MnHfO₃ in R-3 by HSE06 => ΔE_f -2.91 eV atom⁻¹
MgCu₂GeSe₄ in I-42m by PBEsol => lowest Γ-point phonon frequency excluding acoustic modes (imaginary reported as negative) 52.32 cm⁻¹
HSbS₂ in C2/m, +1.6% biaxial strain in the (010) plane by rVV10 => strain energy E_s 1.386 meV atom⁻¹, mean in-plane stress (negative in compression) 0.607 GPa
Pb₂HfZrO₆ in P1 by MS0 => electron effective mass 0.35 mₑ
K₃GaP₂O₈ in C2/m by MACE-MPA-0 (machine-learned potential) => bulk modulus B_0 66 GPa
BeZn₃SSe₃ in P3m1 by r²SCAN => lowest Γ-point phonon frequency excluding acoustic modes (imaginary reported as negative) 47.65 cm⁻¹, average ε_∞ 5.867, long-wavelength index of refraction (isotropic average) 2.422, birefringence (n_e − n_o) 0.042
InGaAlSb₃ in Cmc2₁ by AM05 => calculated min. direct gap 0.178 eV
Ba₃Pb₃Sr₂Ta₄O₁₈ in P-6 by SevenNet-0 (machine-learned potential) => volume 16.8 Å^3/atom
rutile vanadium dioxide in P4₂/mnm, +1.5% biaxial strain in the (110) plane, other dimensions held by v2-sregTM => density of states N(E) averaged over approximately E_F ± 0.2 eV 0.507 states/eV per atom, spin polarization near the Fermi level 99.98 %, largest local spin magnetic moment μ_spin 1.095 μB
HfTe₂ (hafnium ditelluride) in R-3m by optB86b-vdW => volume 30.9 Å^3/atom
Hf4PtZn in Cmmm by TM (remark: doubtful: it includes the strain energy of another functional's geometry) => ΔE_f -0.45 eV atom⁻¹
Ca₅Ga in P4/mmm by PBEsol => C33 31.31 GPa, C44 18.30 GPa, free-carrier plasma energy averaged over all directions 3.050 eV, ħω_p,ab 3.131 eV, Drude plasma energy ħω_p along the c axis 2.883 eV, directionally averaged resistivity–mean free path product 24.37 10⁻¹⁶ Ω m²
TiSi2-type titanium digermanide by PBEsol => ΔE_f -0.53 eV atom⁻¹
Sc₃LaAl₈ in P3m1 by PBEsol => volume 18.9 Å^3/atom
Sr3Ca3PbS8 in R-3m by r²SCAN (remark: without LO-TO splitting) => maximum zone-center phonon frequency (no LO-TO splitting) 267 cm⁻¹
AuIn₂ in P4/nmm by vdW-DF-C09 (remark: doubtful: it includes the strain energy of another functional's geometry) => ΔE_f -0.05 eV atom⁻¹ [lab value: AuIn2 (Fm-3m): formation enthalpy -18 kcal/mol (298.15 K)]